DFT results

CNH(ads) → CN(ads) + H(ads) on the Mo(321) surface; RPBE//rev-vdW-DF2; ETS − EIS, with the adsorbed reactant as initial state: 1.11 eV
the gas-phase dissociation Si(allyl)Cl3⁻ → Si(allyl)Cl2 + Cl⁻; ωB97M-V//ωB97X-D3(BJ) (remark: not checked against measurements); energy change on dissociation at 0 K: 1.62 eV
two-atom system of uncharged Ag and Hg in free space, lowest electronic state found, head-on collision, vs. center-of-mass energy; scalar-relativistic LDA (remark: not checked against measurements); internuclear separation at closest approach for E = 1000 eV: 0.753 Å; internuclear separation at closest approach for E = 3000 eV: 0.554 Å
monoclinic hafnia, interstitial H (H_i), charge state -1, free-carrier scattering neglected, defect concentration 1 × 10²⁰ cm⁻³, directionally averaged; r2SCAN + T-matrix and Boltzmann transport (remark: this method missed its lab check on dopants that give free carriers; the defect's scattering is probably a little low; the host's anharmonic force constants fit less well than usual); lattice contribution to the thermal conductivity at 200 K: 17.5 W/(m K); lattice contribution to the thermal conductivity at 400 K: 8.68 W/(m K); lattice contribution to the thermal conductivity at 600 K: 5.97 W/(m K)
gas-phase ion-pair formation e⁻ + GaMe(NHMe) → GaMe⁺ + NHMe⁻ + e⁻; ωB97M-V//ωB97X-D3(BJ) (remark: not checked against measurements); thermodynamic threshold (T = 0 K): 9.16 eV
bare (0001) face of ruthenium, reaction Ru(dmbd)(CO)3 → C9H9O3Ru* + H* (by C-H scission; Ru(dmbd)(CO)3 = tricarbonyl(2,3-dimethylbutadiene)ruthenium) at a full inhibitor layer of 3-hexyne (bound by hexyne → C6H9* + ½ H2; 3.2 per nm²), less one molecule per cell,, 1.57 nm² periodic slab model; r2SCAN+rVV10; reacting C···H separation at the transition state: 1.67 Å; reacting H···Ru separation at the transition state: 1.76 Å; reacting C···Ru separation at the transition state: 2.39 Å
4-layer stack of H-MoTe2 in AbA CaC AbA BcB stacking, stacking order: bottom → top, anions: uppercase; r2SCAN+rVV10 (remark: not checked against measurements); V_2 − V_1 (mean electrostatic potential at each layer's atoms, layers numbered from the bottom): 54.9 mV; upward e⁻ transfer (layer 1 → layer 2): -1.64 ×10¹² cm⁻²; V_3 − V_2 (mean electrostatic potential at each layer's atoms, layers numbered from the bottom): -50.8 mV; upward e⁻ transfer (layer 2 → layer 3): 1.59 ×10¹² cm⁻²; V_4 − V_3 (mean electrostatic potential at each layer's atoms, layers numbered from the bottom): -57.3 mV; upward e⁻ transfer (layer 3 → layer 4): 1.64 ×10¹² cm⁻²
3-layer MoSe2 with AbA BcB AbA stacking, stacking order: bottom → top, anions: uppercase; rev-vdW-DF2 with spin-orbit coupling (remark: not checked against measurements); VBM at Γ relative to the vacuum level above: -5.217 eV; proportion of the valence-band-edge state localised in layer 1 from the bottom: 19 %; proportion of the valence-band-edge state localised in layer 2 from the bottom: 62 %; proportion of the valence-band-edge state localised in layer 3 from the bottom: 19 %; CB edge position (0.56 of the way from the zone centre to K) vs. top vacuum level: -4.224 eV; contribution of layer 1 from the bottom to the conduction band minimum: 29 %
neutral H loss channel in DEA to gaseous CHF2CF2CH2F leaving CHF2CF2CHF⁻ as a loosely bound complex, parent molecule: 1,1,2,2,3-pentafluoropropane; r2SCAN-D4//ωB97X-D3(BJ) (remark: not checked against measurements); thermodynamic threshold (T = 0 K): 1.73 eV
ZrO2:Gd,Sc (P21/c monoclinic), Gd on 6.25% and Sc on 6.25% of cation sites, compensating vacancies on 3.12% of O sites, no applied stress, one SQS realization with cell contents Zr28Gd2Sc2O62; HSE06 on r2SCAN+rVV10 geometries (remark: not checked against measurements; a more distorted form of the stress-free polar phase is lower); total energy relative to the ferroelectric orthorhombic phase (Pca21): -51.4 meV per formula unit
metal-ferroelectric-metal stack of (001)-oriented Pca2_1 HfO2 and Si-terminated CoSi2(001) at zero bias, single-domain film of 8 cation layers, abrupt interfaces, fluorite CoSi2 coherently strained to the film, cubic fluorite as the polarization reference; self-consistent HSE06 on r2SCAN+rVV10 geometries (remark: not checked against measurements; the electrode is strained by up to 5.6%; a hybrid is unreliable in the metal); out-of-plane electric field E_film (negative if opposed to the polarization P): -0.5 MV/cm
reaction Ir(C2H4)2(Cp)* → Ir(C2H4)2* + (Cp)* on Ir(211); RPBE//rev-vdW-DF2 (remark: it probably has a faster way to split; DFT didn't follow the whole path); ETS − EIS, with the adsorbed reactant as initial state: 0.46 eV; transition-state energy referenced to the vapor-phase reactant: -0.44 eV
gas-phase reaction Si(CH3)3(N(CH3)2) + Si(NH2)(OSiH3)3 → Si(CH3)3(NHSi(OSiH3)3) + HN(CH3)2, second reactant: a molecular model of an amino group on oxide; surface modeled: silicon oxynitride; ωB97M-V//ωB97X-D3(BJ) (remark: not checked against measurements); enthalpy change of the reaction at 298 K: -21.0 kJ/mol; ΔG_rxn (100 °C, 1 bar): -10.5 kJ/mol; ΔG_rxn (200 °C, 1 bar): -7.2 kJ/mol; ΔG_rxn (300 °C, 1 bar): -3.8 kJ/mol; ΔG_rxn (400 °C, 1 bar): -0.2 kJ/mol
two-atom system of uncharged As and Mo in free space, lowest-lying state found, unrestricted orbitals; scalar-relativistic r2SCAN; expectation value of S² at a separation of 0.7 Å: 0.75; expectation value of S² at a separation of 0.8 Å: 0.75; expectation value of S² at a separation of 0.9 Å: 0.75; expectation value of S² at a separation of 1 Å: 0.75; expectation value of S² at a separation of 1.1 Å: 0.75; expectation value of S² at a separation of 1.2 Å: 0.75
bare W(110), reaction [C2H5O]* + Ru(EtCp)2 → EtCp* + [C2H5O]Ru(EtCp) (Ru(EtCp)2 = bis(ethylcyclopentadienyl)ruthenium) at a full inhibitor layer of ethanol (bound by EtOH → C2H5O* + ½ H2; 6.7 per nm²), less one molecule per cell,, 1.48 nm² cell; rev-vdW-DF2//r2SCAN+rVV10 (remark: not checked against measurements; an inhibitor lifts off the surface, over an unknown barrier; includes a rearrangement of the surface; the reference layer relaxed to a lower form; the top may be a constrained point on the way into the layer); energy of the transition state with respect to the separated reactants: 2.71 eV
cubic Al1 Ni2 Zr1 (#225), r2SCAN lattice parameters and atomic positions; PBEsol + Boltzmann transport with a constant mean free path (remark: the same calculation in r2SCAN missed its lab check; the lattice has imaginary phonons at 295 K in one or more functionals); ordinary RH at 295 K (low-field limit, negative if electron-like): 0.075 ×10⁻¹⁰ m³/C
Ti-substituted Pbca HfO2 (antipolar orthorhombic), Ti/(all cations) = 6.25%, epitaxial constraint: polar phase (001), biaxial strain -3%, orientation of lowest energy for this phase, 1 SQS, Hf30Ti2O64; r2SCAN+rVV10; unit-cell volume per cation site: 32.19 Å3; average biaxial film stress σf (compressive negative): -3.5 GPa
CH3CH2CH2C(ads) → CH3CH2CHC(ads) + H(ads) on the Pt(111) surface; optB88-vdW//rev-vdW-DF2 (remark: not checked against measurements); reaction energy with each species adsorbed separately: 0.25 eV
(101) facet of SiO2 (α-cristobalite) terminated by NH2 at an areal density of 4.9 nm⁻², band of the Si-N stretch of NH2 bonded to Si (mixed with the motion of the slab's own bonds; rock of NH2 bonded to Si; 2 modes per cell) at the reacting site before the step N-H* + HfCl4 → N-HfCl3* + HCl, slab model with a cell area of 1.6 nm²; DFT (PBEsol) (remark: one of several forms of this termination); mean length of the bonds involved in the stretch: 1.718 Å
gaseous SiI(OMe)3⁺, doublet, cation of: iodotrimethoxysilane; ωB97X-D3(BJ); widest O–Si–O angle: 118 deg
elementary step Al(CH3)ClF* + * → Al(CH3)Cl* + F* on RuAl(100) with Al termination; RPBE//rev-vdW-DF2 (remark: this method puts whole depositions too far uphill); reaction energy with each species adsorbed separately: 0.59 eV
reaction RhCp(CO)2(g) + 1/2 chd(g) → Rh(s) + 1/2 C6H6(g) + CpH(g) + 2 CO(g), chd: 1,3-cyclohexadiene; rev-vdW-DF2 (remark: this method missed its lab check, putting depositions too far uphill); electronic energy change of the reaction, ΔE: 1.25 eV; ΔG at 200 °C with each gas at 1 bar: -0.21 eV; ΔG at 300 °C with each gas at 1 bar: -0.49 eV; ΔG at 400 °C with each gas at 1 bar: -0.76 eV
zincblende Si0.5Ge0.5 (#216), interstitial F (F_i), ordered alloy, ground-state structure in each charge state; DD-r2SCAN (remark: not checked against measurements); lowest principal value of the elastic dipole tensor for q = -1, EF = E_VBM (positive = expansive): 1.6 eV; median eigenvalue of Pij for q = -1 and EF = Ev (positive = lattice expansion): 4.3 eV; largest principal value of the elastic dipole tensor in charge state -1 with the Fermi level at the VBM (positive for lattice expansion): 4.3 eV
proton-assisted ligand exchange of aqueous [MoCl3(OH)(H2O)2] with Cl⁻ ([MoCl3(OH)(H2O)2] + Cl⁻ + H⁺ ⇌ [MoCl4(H2O)2] + H2O); ωB97M-V/C-PCM//B3LYP-D4 with no outer waters and a literature proton hydration energy (remark: not checked against measurements, and ωB97M-V/SMD's mean absolute error on binding constants is 8.1 log units); base-10 logarithm of the equilibrium constant at 25 °C: -5.4
otherwise clean GaN(10-10) surface, reaction C2H5* + H* → C2H6(g) (recombinative desorption) at two bonded surface atoms (Ga-C2H5 and N-H), 1.32 nm² simulation cell; r2SCAN+rVV10; ZPE correction to the barrier: -0.15 eV; zero-point energy correction to the reaction energy to the separated products: -0.06 eV
two-atom system of uncharged F and Pb in free space, minimum-energy electronic state among those found; scalar-relativistic r2SCAN; energy gap between the two lowest electronic configurations found at 0.9 Å: 0.03 eV
gas-phase dissociation ZrEt4 → ZrEt3 + C2H5; ωB97M-V//ωB97X-D3(BJ) (remark: not checked against measurements); ΔE_diss(0 K): 2.99 eV
gaseous PbI3, name: lead triiodide; CCSD(T)//ωB97X-D3(BJ) (remark: not checked against measurements); vertical IE: 8.30 eV; adiabatic ionisation energy to the rearranged cation: 7.69 eV; adiabatic electron affinity (AEA): 4.32 eV
the gas-phase dissociative electron attachment e⁻ + FeCpH(CO)2 → FeCp(CO)2⁻ + H; B2GP-PLYP-D3(BJ)//ωB97X-D3(BJ) (remark: not checked against measurements; the double hybrid and the other functionals disagree); thermodynamic threshold (T = 0 K): 0.32 eV
dissociative electron attachment to gas-phase CF3SO3H yielding CF3SO3⁻ + H, parent molecule: trifluoromethanesulfonic acid; r2SCAN-D4//ωB97X-D3(BJ) (remark: not checked against measurements); thermodynamic threshold (T = 0 K): -0.62 eV
Ag substituting for one Cu atom at a depth of 1.0 Å in Al-terminated θ-CuAl2(001); rev-vdW-DF2 (remark: this method missed its lab check on pure metals); E_sub (Ag replacing Cu, solid Ag and Cu as references): 0.40 eV; E_seg (vs. equivalent site 3.5 Å deep, negative when this site is preferred): -0.33 eV
triclinic ordered Hf0.5Zr0.5O2 (#2), interstitial Cu (Cu_i), alloy with an ordered atomic arrangement; DFT (r2SCAN); dNN(Cu–O) at q = +3: 1.83 Å; dNN(Cu–O) at q = +2: 1.92 Å; dNN(Cu–O) at q = -1: 1.95 Å